DFT results

| formula | symmetry | case | measured | theory | me* [m₀] |
|---|---|---|---|---|---|
| 4H-zinc sulfide | #186 | +1.5% biaxial (0001) strain at constant perpendicular cell length | unstrained ZnS (hexagonal (C6v)): electron mass 0.28 m_e (single crystal) | DFT-PBEsol | 0.16 |
| AlGaSc₃N₅ | #160 | - | - | DFT (LDA) | 0.39 |